{"compound": "PdPt5Fe2", "space_group": "I4/mmm", "method": "PET-OMat-S (machine-learned potential)", "remark": "not the ground state", "elastic stiffness coefficient c44 [GPa]": 102.7, "isotropic Poisson ratio (VRH)": 0.321, "polycrystalline longitudinal elastic wave velocity v_l [km s⁻¹]": 4.248, "polycrystalline shear wave velocity [km s⁻¹]": 2.180, "Θ_D (elastic) [K]": 295.8}
{"compound": "AuNbTiTa", "space_group": "#99", "method": "PET-OMat-S (machine-learned potential)", "elastic stiffness coefficient c44 [GPa]": 57.10, "isotropic Poisson ratio (VRH)": 0.357, "polycrystalline longitudinal elastic wave velocity v_l [km s⁻¹]": 4.258, "polycrystalline shear wave velocity [km s⁻¹]": 2.008, "Θ_D (elastic) [K]": 258.1}
{"compound": "SnCuHf", "space_group": "#129", "method": "SevenNet-l3i5 (machine-learned potential)", "remark": "doubtful: it relaxed to a cell whose proportions differ from the given one's by over 8%", "elastic stiffness coefficient c44 [GPa]": 11.46, "isotropic Poisson ratio (VRH)": 0.402, "polycrystalline longitudinal elastic wave velocity v_l [km s⁻¹]": 3.403, "polycrystalline shear wave velocity [km s⁻¹]": 1.381, "Θ_D (elastic) [K]": 174.9}
{"compound": "AuAlBa₂", "space_group": "#156", "method": "MACE-MPA-0 (machine-learned potential)", "elastic stiffness coefficient c44 [GPa]": 3.41, "isotropic Poisson ratio (VRH)": 0.293, "polycrystalline longitudinal elastic wave velocity v_l [km s⁻¹]": 1.972, "polycrystalline shear wave velocity [km s⁻¹]": 1.068, "Θ_D (elastic) [K]": 102.2}